Simulation summary

monoclinic ordered Ga₀.₅Al₁.₅O₃ [Cm], -0.8% uniaxial strain along [001]
functional: DFT (PBEsol)
a: 12.00 Å
unit-cell parameter b: 2.960 Å
c: 5.636 Å
mass per unit volume: 4.208 g/cc
nearest-neighbor distance averaged over all atoms: 1.798 Å
smallest first-neighbour distance of aluminum: 1.758 Å

La2AlAs3 [P-6m2]
functional: DFT (PBEsol)
formation energy from the elements: -0.9 eV per atom

MgLiSn [F-43m], +1% uniaxial strain along [111]
functional: PET-OMAD-S (machine-learned potential)
energy difference ΔE with respect to the unstrained lattice: 0.179 meV per atom
longitudinal stress in uniaxial tension (+) or compression (−): 0.291 GPa

NaPO3 [R-3c]
functional: MACE-MPA-0+D3(BJ) (machine-learned potential)
bulk elastic modulus: 242 GPa

SrPbTi2O6 [Pmm2], -0.75% biaxial strain in the (010) plane
functional: DFT (PBEsol)
calculated smallest valence-to-conduction band gap at the same k-point: 2.152 eV

rhombohedral Ga₅In₂P₇ [R3m], +4.5% uniaxial strain along [1-100]
functional: DFT (PBEsol)
a: 4.052 Å
c: 67.10 Å
mass per unit volume: 4.276 g/cc
nearest-neighbor distance averaged over all atoms: 2.379 Å
smallest first-neighbour distance of indium: 2.490 Å
longest In bond length in the first coordination shell: 2.540 Å

tetragonal Nb₂CN [I4/mmm]
functional: DFT (PBE)
mass per unit volume: 7.965 g/cc
nearest-neighbor distance averaged over all atoms: 2.210 Å
a: 4.443 Å
c: 17.89 Å

σ-AlTa₂, at 5 GPa
functional: PET-OMAD-S (machine-learned potential)
atomic volume: 16 Å³/atom

rhombohedral FeBi₂ScO₆ [R3], +2% biaxial strain in the (0001) plane
functional: DFT (PBEsol)
net magnetization: 0.5 Bohr magnetons per atom

rhombohedral In₂Pd₃PCl [R3m], at 7.5 GPa
functional: r²SCAN+rVV10
density of states N(E) averaged over approximately E_F ± 0.2 eV: 0.330 states/eV per atom

trigonal Si₂CGe [P3m1], at 12 GPa
functional: DFT (PBE)
density of states N(E) averaged over approximately E_F ± 0.2 eV: 0.197 states/eV per atom

tetragonal SnPbLa₂O₆ [P4/mmm]
functional: r2SCAN meta-GGA
atomic volume: 15 Å³/atom